| Crystal | Symmetry | Case | Theory | IP [eV] |
|---|---|---|---|---|
| 1T-hafnium diselenide | - | atomically thin sheet, 2 layers | r2SCAN+D3(BJ) | 5.88 |
| SrTeF6 | C2/m, monoclinic | (100) facet, 13.4 Å film | PBEsol | 7.17 |
| Ga2STe2 | Imm2 | (100) surface, 8.2 Å film | HSE06 | 6.03 |
| BaTaRhO6 | P312 | (11-20) surface, 5.3 Å film | HSE06 | 7.22 |
| TlSbF6 | C2/m | (100) surface, 11.4 Å film | PBEsol | 8.44 |
| tetragonal CsAuBr3 perovskite | I4/mmm, tetragonal | (100) facet, 7.6 Å film | PBEsol | 6.45 |
| Ag2HfCl6 | P-31m, trigonal | atomically thin sheet, 2 layers | r2SCAN+D3(BJ) | 7.08 |
| MgLu2TiO6 | P21/c, monoclinic | (010) facet, 5.5 Å film | HSE03 | 6.60 |
| Na4InBr5 | - | slab model of the (100) surface, about 14 Å thick ({310} on the underlying cubic axes), with K for the outermost Na | optB88-vdW | 3.84 |
| calcium peroxide | C2/c, monoclinic | (010) facet, 7.1 Å film | LDA | 4.47 |
| CaTiF6 | Fm-3m | (001) surface, 4.1 Å film | r2SCAN+D3(BJ) | 9.44 |
| ordered HfS0.5Te1.5 | C2/m, monoclinic | atomically thin sheet, 1 layer | HSE06+D3(BJ) | 4.96 |